1. rhombohedral perovskite AlLaO$_3$, interstitial bromine ($\mathrm{Br_{i}}$) diffusion, path: the lowest for long-range travel, charge +1: r2SCAN (remark: rough, as the host's stress is far from linear; a rival form or path lies close; an unconfirmed saddle; depends on the cell's size; it may have changed its form; not checked against measurements) E$_m$ under [100] uniaxial stress at +1% strain (most favourable orientation) 1.738 eV